As measured, undoped KTaO3 (perovskite, Pm-3m) has a band gap of 3.5 eV. Within B3LYP, As substituting for Ta in KTaO3 (Pm-3m) (25% As) is found to have a theoretical width of the largest electronic gap close to E_F of 3.329 eV and a theoretical electronic gap between occupied and empty levels of 3.329 eV.